Calculated properties

an ordered AlP$_{0.75}$As$_{0.25}$(11$\bar{2}$0) slab (space group P3m1, #156) (7.8 Å film) was studied in PBEsol, where its IP equals 5.76 eV.